In2PSb (R3m) by LAK => mean density of states in a window of roughly ±0.2 eV centred on EF 0.013 states/eV per atom
B11 ZrAg (P4/nmm) by WC => mean density of states in a window of roughly ±0.2 eV centred on EF 0.555 states/eV per atom, mean magnitude of the group velocity on the Fermi surface 5.037 10⁵ m/s